Computed values

alpha-cristobalite silicon dioxide
functional: PBEsol
ρ$_{calc}$: 2.224 g/cc
mean nearest-neighbour distance: 1.620 Å
cell length a: 5.049 Å
c-axis length: 7.041 Å
closest interatomic contact involving silicon: 1.620 Å
observed: density = 2.26 g/cm³ (cristobalite, X-ray density, phase in fly ash sintered at 1200 C, X-ray diffraction), a = 4.97, c = 6.94 Å (low-cristobalite)

Si (space group C2/m), +3.6% uniaxial strain along [100]
functional: PBEsol
lowest zone-center optical phonon frequency (negative if imaginary): 69.52 cm^-1

monoclinic indium germanate, +5.4% shear strain between [100] and [010]
functional: HSE06@PBE
calculated VBM–CBM gap: 3.73 eV
observed: unstrained In2Ge2O7 (C2/m): band gap = 4.43 eV

SnGePCl, nanosheet, +2.25% biaxial strain in its plane
functional: HSE03
calculated VBM–CBM gap: 1.53 eV

ordered CdTe$_{0.25}$S$_{0.75}$ (space group P-43m), +2.4% uniaxial strain along [111], other dimensions held
functional: LDA
remark: without LO-TO splitting
top zone-centre optical mode: 265 cm^-1

AuAg$_{3}$ (space group Cmmm)
functional: LDA
density of states within about 0.2 eV of the Fermi energy: 0.276 states/eV per atom

Hf$_{4}$Ni$_{7}$Ge$_{6}$ (space group Im-3m)
functional: PBE
remark: doubtful
density of states within about 0.4 eV of the Fermi energy: 0.743 states/eV per atom

ZrSnS4, sheet, -1% uniaxial strain in its plane, at right angles to a shortest lattice vector
functional: PBE
cell length a: 3.687 Å
b-axis lattice constant: 6.412 Å
mean nearest-neighbour distance: 2.573 Å
separation of the outermost nuclei along the surface normal: 2.946 Å
shortest S nearest-neighbour distance: 2.569 Å
maximum distance from S to its first-shell neighbors: 2.637 Å

B2 NiTi (space group Pm-3m)
functional: LDA+SOC
density of states within about 0.2 eV of the Fermi energy: 1.376 states/eV per atom
avg. Fermi velocity v$_{F}$: 3.447 10⁵ m/s

Ge$_{2}$Si (space group Imm2)
functional: PET-OMAD-S (machine-learned potential)
ΔH$_{f}$: 0.01 eV per atom

Li$_{2}$TaNbO$_{6}$ (space group R3), at 6 GPa
functional: PBEsol
(V − V$_{0}$)/V$_{0}$: -4.302 %

scrutinyite-type stannic oxide
functional: PBE
lowest zone-center optical phonon frequency (negative if imaginary): 134.4 cm^-1